DFT results

| Crystal | Case | Method | Remark | Intrinsic coercive field from the maximum slope of the switching path, forward [MV/cm] | Backward-switching intrinsic E_c, from the steepest gradient of the energy–polarization path [MV/cm] |
|---|---|---|---|---|---|
| polar orthorhombic (Pca21) HfO2 with Zr on 75% of the cation sites | stress-free, one quasi-random Zr24Hf8O64 cell, uniform polarization reversal with the polar and spacer layers swapping roles | r²SCAN+rVV10 | this method missed its lab check; another path to the same state is lower; real films switch at far lower fields | 17.2 | 17.0 |
| lutetium-doped wurtzite GaN (16.7% of cation sites) | (0001)-oriented film at -1% epitaxial strain, biaxial, one Ga40Lu8N48 special quasirandom structure, uniform switching through the hexagonal layered (h-BN-type) phase | r²SCAN+rVV10 | this method missed its lab check; real films switch at far lower fields | 40.1 | 40.3 |
| polar orthorhombic (Pca21) Hf0.5Zr0.5O2 with Al on 6.25% of the cation sites and compensating vacancies on 1.56% of the O sites | (001) film at -3% biaxial strain, one quasi-random Hf15Zr15Al2O63 cell, uniform polarization reversal with the polar and spacer layers swapping roles | DFT (PBEsol) | the same calculation in r2SCAN+rVV10 missed its lab check; real films switch at far lower fields | 9.4 | 5.5 |
| polar orthorhombic (Pca21) HfO2 with Gd on 12.5% of the cation sites, Ti on 6.25% of the cation sites and compensating vacancies on 3.12% of the O sites | stress-free, one quasi-random Hf26Gd4Ti2O62 cell, uniform polarization reversal with the polar and spacer layers swapping roles | DFT-LDA | the same calculation in r2SCAN+rVV10 missed its lab check; the polar phase is strongly distorted; real films switch at far lower fields | 16.7 | 2.4 |
| Hf0.5Zr0.5O2 (polar orthorhombic Pca2₁) doped with Gd on 6.25% of the cation sublattice and charge-balanced by vacancies on 1.56% of O sites | (111) thin film, in-plane biaxial strain -3%, one Hf15Zr15Gd2O63 quasirandom supercell, homogeneous ferroelectric switching along the Pbcm path in which O²⁻ penetrates the cation planes | DFT (PBEsol) | the same calculation in r2SCAN+rVV10 missed its lab check; real films switch at far lower fields | 13.3 | 13.8 |
| Pca2₁ ZrO2 with 6.25% Ge on the cation sites | ε = +1% (biaxial), (111) film, Zr30Ge2O64 SQS supercell, uniform P reversal along the tetragonal-mediated path | r2SCAN meta-GGA | the same calculation in r2SCAN+rVV10 missed its lab check; real films switch at far lower fields | 7.9 | 5.7 |
| HfO2 (polar orthorhombic Pca2₁) doped with Co on 6.25% of the cation sublattice and charge-balanced by vacancies on 3.12% of O sites | zero stress, single Hf30Co2O62 SQS, homogeneous polarization switching via the tetragonal phase | DFT-LDA | the same calculation in r2SCAN+rVV10 missed its lab check; real films switch at far lower fields | 12.5 | 9.5 |
| polar orthorhombic (Pca21) ZrO2 with Ce on 12.5% of the cation sites, with the dopants filling adjacent cation planes in turn, normal to the polar phase's a axis | stress-free, Zr28Ce4O64 cell, uniform polarization reversal with oxygen crossing the cation planes, through Pbcm | DFT (PBEsol) | the same calculation in r2SCAN+rVV10 missed its lab check; real films switch at far lower fields | 13.1 | 13.1 |